CdInGaSe$_{4}$ (P222, no. 16)
functional: LDA
remark: doubtful: it includes the strain energy of another functional's geometry
mixing energy relative to CdIn$_{2}$Se$_{4}$ and CdGa$_{2}$Se$_{4}$ in the P$\bar{4}$2m structure: -0.386 meV/atom